Task: estimate the LAK on r²SCAN geometries result for BAs (F-43m) at 3.12% Se occupancy of the As site (1.1×10²¹ Se atoms per cm³) (periodic array of neutral dopants, at the undoped r2SCAN lattice, no spin-orbit coupling) (remark: not checked against measurements).
Answer: host-core-aligned shift of the valence band maximum (VBM) with doping -0.076 eV, band-unfolding weight of the VBM state 99 %, Se character at the top of the valence band 1.3 %, E<sub>C</sub>(doped) − E<sub>C</sub>(undoped) with the host cores aligned -0.104 eV, CBM spectral weight 97 % and proportion of the CBM wavefunction residing on Se 5.3 %

Q: What does TASK on r²SCAN geometries give for GaAlAs<sub>2</sub> (P-4m2) doped with silicon to 3.4×10²⁰ cm⁻³ (3.12% of the aluminum sites) (ordered alloy, periodic array of neutral dopants, at the undoped r2SCAN lattice, no spin-orbit coupling) (remark: not checked against measurements)?
A: The host-core-aligned shift of the valence band maximum (VBM) with doping is -0.015 eV, the band-unfolding weight of the VBM state is 99 %, the Si character at the top of the valence band is 0.1 %, the E<sub>C</sub>(doped) − E<sub>C</sub>(undoped) with the host cores aligned is -0.042 eV, the CBM spectral weight is 97 % and the proportion of the CBM wavefunction residing on Si is 1.0 %.

Task: estimate the r²SCAN result for Zn2SnO4 (P4122) with Mo on 12.5% of the Sn sites (1.5×10²¹ cm⁻³) (periodic array of neutral dopants, at the undoped r2SCAN lattice, no spin-orbit coupling) (remark: not checked against measurements).
Answer: host-core-aligned shift of the valence band maximum (VBM) with doping -0.014 eV, band-unfolding weight of the VBM state 97 %, Mo character at the top of the valence band 0.3 %, minority-minus-majority spin splitting of the valence band maximum (VBM) 0.015 eV, E<sub>C</sub>(doped) − E<sub>C</sub>(undoped) with the host cores aligned 0.155 eV and CBM spectral weight 94 %

Q: What does LAK on r²SCAN geometries give for GaAlAs2 (P-4m2) with Be on 3.12% of the Ga sites (3.4×10²⁰ cm⁻³) (ordered alloy, periodic array of neutral dopants, at the undoped r2SCAN lattice, no spin-orbit coupling) (remark: not checked against measurements)?
A: The host-core-aligned shift of the valence band maximum (VBM) with doping is 0.037 eV, the band-unfolding weight of the VBM state is 99 %, the Be character at the top of the valence band is 0.5 %, the E<sub>C</sub>(doped) − E<sub>C</sub>(undoped) with the host cores aligned is 0.037 eV, the CBM spectral weight is 98 % and the proportion of the CBM wavefunction residing on Be is 0.3 %.

Task: estimate the TASK on r²SCAN geometries result for scandium-doped P6₃mc GaN with 1.39% substitution on the gallium sublattice (6.1×10²⁰ dopant atoms/cm³) (periodic array of neutral dopants, at the undoped r2SCAN lattice, no spin-orbit coupling) (remark: not checked against measurements).
Answer: host-core-aligned shift of the valence band maximum (VBM) with doping -0.026 eV, band-unfolding weight of the VBM state 99 %, Sc character at the top of the valence band 0.4 %, E<sub>C</sub>(doped) − E<sub>C</sub>(undoped) with the host cores aligned 0.033 eV, CBM spectral weight 99 % and proportion of the CBM wavefunction residing on Sc 0.2 %

Q: What does TASK on r²SCAN geometries give for AlAs (F-43m) with S on 1.56% of the As sites (3.4×10²⁰ cm⁻³) (periodic array of neutral dopants, at the undoped r2SCAN lattice, no spin-orbit coupling) (remark: not checked against measurements)?
A: The host-core-aligned shift of the valence band maximum (VBM) with doping is -0.021 eV, the band-unfolding weight of the VBM state is 97 %, the S character at the top of the valence band is 0.2 %, the E<sub>C</sub>(doped) − E<sub>C</sub>(undoped) with the host cores aligned is -0.052 eV, the CBM spectral weight is 98 % and the proportion of the CBM wavefunction residing on S is 1.9 %.

Task: estimate the LAK on r²SCAN+rVV10 geometries result for Br_S-doped HfS<sub>2</sub> (P-3m1) at 5.56% site fraction, 1.7×10²¹ Br/cm³ (bulk layered crystal, periodic array of neutral dopants, at the undoped r2SCAN+rVV10 lattice, no spin-orbit coupling) (remark: not checked against measurements).
Answer: host-core-aligned shift of the valence band maximum (VBM) with doping -0.130 eV, band-unfolding weight of the VBM state 92 %, Br character at the top of the valence band 2.2 %, E<sub>C</sub>(doped) − E<sub>C</sub>(undoped) with the host cores aligned -0.029 eV, CBM spectral weight 96 % and proportion of the CBM wavefunction residing on Br 0.3 %

Q: What does HSE06 on r²SCAN geometries give for aluminum-doped InSb (F-43m) with a dopant concentration of 4.5×10²⁰ atoms/cm³ (3.12% of the indium replaced) (periodic array of neutral dopants, at the undoped r2SCAN+rVV10 lattice, no spin-orbit coupling) (remark: not checked against measurements)?
A: The host-core-aligned shift of the valence band maximum (VBM) with doping is -0.015 eV, the band-unfolding weight of the VBM state is 99 %, the Al character at the top of the valence band is 0.2 %, the E<sub>C</sub>(doped) − E<sub>C</sub>(undoped) with the host cores aligned is 0.004 eV, the CBM spectral weight is 100 % and the proportion of the CBM wavefunction residing on Al is 1.1 %.

Q: What does r²SCAN give for carbon-doped AlSb (F-43m) with a dopant concentration of 5.4×10²⁰ atoms/cm³ (3.12% of the aluminum replaced) (periodic array of neutral dopants, at the undoped r2SCAN+rVV10 lattice, no spin-orbit coupling) (remark: not checked against measurements)?
A: The host-core-aligned shift of the valence band maximum (VBM) with doping is 0.010 eV, the band-unfolding weight of the VBM state is 97 %, the C character at the top of the valence band is 0.6 %, the E<sub>C</sub>(doped) − E<sub>C</sub>(undoped) with the host cores aligned is -0.013 eV, the CBM spectral weight is 79 % and the proportion of the CBM wavefunction residing on C is 4.6 %.

Task: estimate the HSE06 on r²SCAN geometries result for Hf_Mg-doped MgZnO<sub>2</sub> (Pmc21) at 6.25% site fraction, 1.3×10²¹ Hf/cm³ (ordered alloy, periodic array of neutral dopants, at the undoped r2SCAN lattice, no spin-orbit coupling) (remark: not checked against measurements).
Answer: host-core-aligned shift of the valence band maximum (VBM) with doping -0.089 eV, band-unfolding weight of the VBM state 90 %, Hf character at the top of the valence band 0.2 %, E<sub>C</sub>(doped) − E<sub>C</sub>(undoped) with the host cores aligned -0.397 eV, CBM spectral weight 99 % and proportion of the CBM wavefunction residing on Hf 2.4 %

Q: What does r²SCAN give for B-substituted beta-Ga<sub>2</sub>O<sub>3</sub> (C2/m, Ga-site fraction 1.67%, dopant concentration 6.3×10²⁰ cm⁻³) (periodic array of neutral dopants, site beside 4 O, at the undoped r2SCAN lattice, site symmetry m, no spin-orbit coupling) (remark: not checked against measurements; another form is close in energy, and other methods may prefer it)?
A: The host-core-aligned shift of the valence band maximum (VBM) with doping is -0.005 eV, the band-unfolding weight of the VBM state is 88 %, the B character at the top of the valence band is 0.0 %, the E<sub>C</sub>(doped) − E<sub>C</sub>(undoped) with the host cores aligned is 0.016 eV, the CBM spectral weight is 99 % and the proportion of the CBM wavefunction residing on B is 0.2 %.

Task: estimate the HSE06 on r²SCAN geometries result for hexagonal ZnO (P63mc) with P substituting for 2.78% of the Zn atoms (1.2×10²¹ cm⁻³) (periodic array of neutral dopants, at the undoped r2SCAN lattice, site symmetry m, no spin-orbit coupling) (remark: not checked against measurements; another form is close in energy, and other methods may prefer it).
Answer: host-core-aligned shift of the valence band maximum (VBM) with doping 0.010 eV, band-unfolding weight of the VBM state 67 %, P character at the top of the valence band 0.1 %, E<sub>C</sub>(doped) − E<sub>C</sub>(undoped) with the host cores aligned 0.109 eV, CBM spectral weight 82 % and proportion of the CBM wavefunction residing on P 6.6 %

Task: estimate the TASK on r²SCAN geometries result for aluminum-doped cubic ZnS (space group F-43m), 3.12% Zn-site substitution, 8.0×10²⁰ cm⁻³ (periodic array of neutral dopants, at the undoped r2SCAN lattice, no spin-orbit coupling) (remark: not checked against measurements).
Answer: host-core-aligned shift of the valence band maximum (VBM) with doping -0.072 eV, band-unfolding weight of the VBM state 97 %, Al character at the top of the valence band 0.1 %, E<sub>C</sub>(doped) − E<sub>C</sub>(undoped) with the host cores aligned -0.084 eV, CBM spectral weight 100 % and proportion of the CBM wavefunction residing on Al 1.2 %

Q: What does LAK on r²SCAN geometries give for Si<sub>3</sub>Ge (P-4m2) doped with tellurium to 2.5×10²⁰ cm⁻³ (0.694% of the silicon sites) (ordered alloy, periodic array of neutral dopants, site beside 2 Si and 2 Ge, at the undoped r2SCAN lattice, site symmetry mm2, no spin-orbit coupling) (remark: not checked against measurements; another form is close in energy, and other methods may prefer it; its carriers are neither clearly free nor bound)?
A: The host-core-aligned shift of the valence band maximum (VBM) with doping is -0.023 eV, the band-unfolding weight of the VBM state is 98 %, the Te character at the top of the valence band is 0.6 %, the minority-minus-majority spin splitting of the valence band maximum (VBM) is 0.001 eV, the E<sub>C</sub>(doped) − E<sub>C</sub>(undoped) with the host cores aligned is -0.047 eV and the CBM spectral weight is 98 %.

Q: What does r²SCAN give for MgZnO2 (Pmc21) with W on 6.25% of the Zn sites (1.3×10²¹ cm⁻³) (ordered alloy, periodic array of neutral dopants, at the undoped r2SCAN lattice, site symmetry 1, no spin-orbit coupling) (remark: not checked against measurements; another form is close in energy, and other methods may prefer it)?
A: The host-core-aligned shift of the valence band maximum (VBM) with doping is -0.059 eV, the band-unfolding weight of the VBM state is 83 %, the W character at the top of the valence band is 0.1 % and the minority-minus-majority spin splitting of the valence band maximum (VBM) is 0.004 eV.

Q: What does LAK on r²SCAN geometries give for nitrogen-doped InAs (F-43m) with a dopant concentration of 5.6×10²⁰ atoms/cm³ (3.12% of the arsenic replaced) (periodic array of neutral dopants, at the undoped r2SCAN+rVV10 lattice, no spin-orbit coupling) (remark: not checked against measurements)?
A: The host-core-aligned shift of the valence band maximum (VBM) with doping is -0.024 eV, the band-unfolding weight of the VBM state is 96 %, the N character at the top of the valence band is 1.3 %, the E<sub>C</sub>(doped) − E<sub>C</sub>(undoped) with the host cores aligned is -0.350 eV, the CBM spectral weight is 80 % and the proportion of the CBM wavefunction residing on N is 3.2 %.

Q: What does r²SCAN give for GaAs (F-43m) at 6.25% Tl occupancy of the Ga site (1.4×10²¹ Tl atoms per cm³) (periodic array of neutral dopants, at the undoped r2SCAN lattice, no spin-orbit coupling) (remark: not checked against measurements)?
A: The host-core-aligned shift of the valence band maximum (VBM) with doping is 0.059 eV, the band-unfolding weight of the VBM state is 96 %, the Tl character at the top of the valence band is 2.8 %, the E<sub>C</sub>(doped) − E<sub>C</sub>(undoped) with the host cores aligned is -0.016 eV, the CBM spectral weight is 100 % and the proportion of the CBM wavefunction residing on Tl is 3.9 %.

Q: What does TASK on r²SCAN+rVV10 geometries give for R3m γ-InSe with 6.25% Zn_In (Zn concentration 1.1×10²¹ cm⁻³) (bulk layered crystal, periodic array of neutral dopants, site beside 3 Se and 1 In (in its layer's lower half, along z), at the undoped r2SCAN+rVV10 lattice, site symmetry 3m, no spin-orbit coupling) (remark: not checked against measurements; another form is close in energy, and other methods may prefer it)?
A: The host-core-aligned shift of the valence band maximum (VBM) with doping is 0.203 eV, the band-unfolding weight of the VBM state is 92 %, the Zn character at the top of the valence band is 2.6 %, the minority-minus-majority spin splitting of the valence band maximum (VBM) is 0.051 eV, the E<sub>C</sub>(doped) − E<sub>C</sub>(undoped) with the host cores aligned is 0.090 eV and the CBM spectral weight is 93 %.

Task: estimate the TASK on r²SCAN geometries result for Si<sub>3</sub>Ge (P-4m2) doped with tellurium to 1.9×10²⁰ cm⁻³ (1.56% of the germanium sites) (ordered alloy, periodic array of neutral dopants, at the undoped r2SCAN lattice, no spin-orbit coupling) (remark: not checked against measurements; its carriers are neither clearly free nor bound).
Answer: host-core-aligned shift of the valence band maximum (VBM) with doping -0.019 eV, band-unfolding weight of the VBM state 98 % and Te character at the top of the valence band 0.4 %

Q: What does TASK on r²SCAN+rVV10 geometries give for 2H-MoS2 (P63/mmc) with F on 1% of the S sites (3.7×10²⁰ cm⁻³) (bulk layered crystal, periodic array of neutral dopants, at the undoped r2SCAN+rVV10 lattice, site symmetry m, no spin-orbit coupling) (remark: not checked against measurements; another form is close in energy, and other methods may prefer it)?
A: The host-core-aligned shift of the valence band maximum (VBM) with doping is -0.006 eV, the band-unfolding weight of the VBM state is 99 %, the F character at the top of the valence band is 0.1 % and the minority-minus-majority spin splitting of the valence band maximum (VBM) is 0.011 eV.

Task: estimate the r²SCAN result for magnesium-doped GaP (F-43m) with a dopant concentration of 3.9×10²⁰ atoms/cm³ (1.56% of the gallium replaced) (periodic array of neutral dopants, at the undoped r2SCAN lattice, no spin-orbit coupling) (remark: not checked against measurements).
Answer: host-core-aligned shift of the valence band maximum (VBM) with doping 0.043 eV, band-unfolding weight of the VBM state 96 %, Mg character at the top of the valence band 0.3 %, E<sub>C</sub>(doped) − E<sub>C</sub>(undoped) with the host cores aligned 0.028 eV, CBM spectral weight 99 % and proportion of the CBM wavefunction residing on Mg 0.1 %

Task: estimate the LAK on r²SCAN geometries result for Si<sub>3</sub>Ge (P-4m2) doped with zinc to 7.5×10²⁰ cm⁻³ (6.25% of the germanium sites) (ordered alloy, periodic array of neutral dopants, at the undoped r2SCAN lattice, no spin-orbit coupling) (remark: not checked against measurements).
Answer: host-core-aligned shift of the valence band maximum (VBM) with doping 0.277 eV, band-unfolding weight of the VBM state 83 %, Zn character at the top of the valence band 8.0 %, E<sub>C</sub>(doped) − E<sub>C</sub>(undoped) with the host cores aligned 0.102 eV, CBM spectral weight 96 % and proportion of the CBM wavefunction residing on Zn 1.6 %

Q: What does LAK on r²SCAN geometries give for cubic BN (F-43m) doped with Se on 3.12% of the N sites (2.7×10²¹ cm⁻³) (periodic array of neutral dopants, at the undoped r2SCAN lattice, no spin-orbit coupling) (remark: not checked against measurements)?
A: The host-core-aligned shift of the valence band maximum (VBM) with doping is 0.163 eV, the band-unfolding weight of the VBM state is 89 %, the Se character at the top of the valence band is 9.0 %, the E<sub>C</sub>(doped) − E<sub>C</sub>(undoped) with the host cores aligned is -0.269 eV, the CBM spectral weight is 98 % and the proportion of the CBM wavefunction residing on Se is 6.2 %.

Task: estimate the TASK on r²SCAN+rVV10 geometries result for 2H-WSe<sub>2</sub> (P63/mmc) substitutionally doped with phosphorus to 3.2×10²⁰ cm⁻³ (1% of the selenium sites) (bulk layered crystal, periodic array of neutral dopants, at the undoped r2SCAN+rVV10 lattice, no spin-orbit coupling) (remark: not checked against measurements).
Answer: host-core-aligned shift of the valence band maximum (VBM) with doping 0.072 eV, band-unfolding weight of the VBM state 92 %, P character at the top of the valence band 3.4 %, E<sub>C</sub>(doped) − E<sub>C</sub>(undoped) with the host cores aligned 0.016 eV, CBM spectral weight 99 % and proportion of the CBM wavefunction residing on P 0.1 %